Computed values

According to DFT-r2SCAN, the complex formed by hydrogen in an interstitial position and gallium-site silicon in GaN (gallium(III) nitride) (charge 0, atom: N with 1 Si at 1.93 Å and 3 Ga at 2.00 Å, 1.9 Å from the defect) has a net Bader charge on N in the ground state of -1.77 e and a change in N Bader charge relative to the perfect crystal of -0.16 e.